{"formula": "slab model of the orthorhombic Pca21 ZrO₂ (011) surface (free-standing, 8 cation layers)", "case": "[001] polar axis, 1×2 in-plane supercell, 1 extra O²⁻ on the positive surface and 1 missing from the negative surface per 76 Å²", "xc": "r²SCAN on r²SCAN+rVV10 geometries", "remark": "not checked against measurements; the bare film is only metastable", "energy change relative to the bare film per pair of surface charges added (negative = favorable) [eV]": -1.310}
{"formula": "slab model of the orthorhombic Pca21 HfO₂ (111) surface (free-standing, 5 cation layers)", "case": "[001] polar axis, 1×2 in-plane supercell, 1 extra O²⁻ on the positive surface and 1 missing from the negative surface per 90 Å²", "xc": "PBEsol on r²SCAN+rVV10 geometries", "remark": "not checked against measurements", "energy change relative to the bare film per pair of surface charges added (negative = favorable) [eV]": -0.953, "vacuum level offset ΔE_vac (positive polar face minus negative polar face) [eV]": 0.37}
{"formula": "unsupported 6-cation-layer Hf₀.₅Zr₀.₅O₂ (110) slab cleaved from the tetragonal P42/nmc phase", "case": "top and bottom each with 2 extra O as peroxide per 26 Å² cell, alternating atomic layers of Hf and Zr, (hkl) in the 3.6 × 3.6 × 5.2 Å setting", "xc": "r²SCAN+rVV10", "remark": "not checked against measurements; the bare film is only metastable; it may have no barrier to the lower form; only metastable", "oxygen adsorption energy E_ads per adatom in the peroxo configuration, with respect to the clean film and O₂ (exothermic if negative) [eV]": -0.174, "ΔIP vs. bare film (bulk VBM reference, mean of both surfaces) [eV]": 0.31}